First-principles data

With HSE06 hybrid DFT, we obtain for ZrSc2Pt3Zn3 intermetallic [Amm2] an electronic density of states near the Fermi level (within about 0.4 eV) of 0.577 states/eV per atom and a frequency of the highest optical mode at Γ in the computed cell of 219.3 1/cm. With r2SCAN meta-GGA, we obtain for a neutral vacancy on the Hf sublattice in HfPtNi4 intermetallic [F-43m] (simulation box of 24 atoms) (remark: doubtful) an electronic density of states near the Fermi level (within about 0.4 eV) of 1.296 states/eV per atom. With BLYP, we obtain for Ta2MoGa2 intermetallic [P4/mbm] an electronic density of states near the Fermi level (within about 0.4 eV) of 0.388 states/eV per atom. Calculations on Ga substituting for Zn (site 1 of 5) in CuZn15 intermetallic [P-6m2] (site fraction 1/45) with HSE06 hybrid DFT (remark: doubtful) yield an electronic density of states near the Fermi level (within about 0.4 eV) of 0.152 states/eV per atom. With DFT-LDA, we obtain for Ti2In5 intermetallic [P4/mbm] an electronic density of states near the Fermi level (within about 0.4 eV) of 0.691 states/eV per atom. Calculations on Bi substituting for Sr in Sr3FeN3 (strontium iron nitride) [P63/m] (site fraction 1/12) with HSE06 hybrid DFT yield an electronic density of states near the Fermi level (within about 0.4 eV) of 0.047 states/eV per atom, a spin polarization around the Fermi energy of -14.31 %, a cell spin magnetic moment of 1 μ_B and a largest atomic spin magnetic moment of 1.969 μ_B. Calculations on a neutral vacancy on the Pd sublattice in Ba2Pd3In intermetallic [R-3m] (simulation box of 24 atoms) with TM yield an electronic density of states near the Fermi level (within about 0.4 eV) of 0.594 states/eV per atom. With TASK, we obtain for Sn3CdTe4 (tin cadmium telluride) [Cmmm] an electronic density of states near the Fermi level (within about 0.4 eV) of 0.101 states/eV per atom. Calculations on VNiPd6 intermetallic [P4/mmm] with r2SCAN meta-GGA yield an electronic density of states near the Fermi level (within about 0.4 eV) of 1.247 states/eV per atom. With BEEF-vdW, we obtain for HfNbRh6 [P4/mmm] an electronic density of states near the Fermi level (within about 0.4 eV) of 0.769 states/eV per atom. With DFT (PBEsol), we obtain for Sr2Pt3AuSi4 (strontium platinum gold silicide) [P-4m2] an electronic density of states near the Fermi level (within about 0.4 eV) of 0.425 states/eV per atom. With HSE06 hybrid DFT, we obtain for Ag substituting for Mg (next to 3 Mg, 1 Pd and 3 Rh) in Mg6Rh2Pd intermetallic [P-3m1] (site fraction 1/24) an electronic density of states near the Fermi level (within about 0.4 eV) of 0.229 states/eV per atom. With HSE06 hybrid DFT, we obtain for Ta2Nb5 intermetallic [C2/m] an electronic density of states near the Fermi level (within about 0.4 eV) of 1.081 states/eV per atom. With TASK, we obtain for a neutral S vacancy (site 1 of 8) in Hf2ZrNbS8 [Pm] (24-atom cell) an electronic density of states near the Fermi level (within about 0.4 eV) of 0.344 states/eV per atom. With DFT (PBEsol), we obtain for V11Ir intermetallic [Immm] an electronic density of states near the Fermi level (within about 0.4 eV) of 1.221 states/eV per atom. Calculations on Hf substituting for Zr (12-fold site) in Zr3TiRh4 [P4/mmm] (1 in 12) with HSE12s yield an electronic density of states near the Fermi level (within about 0.4 eV) of 0.675 states/eV per atom.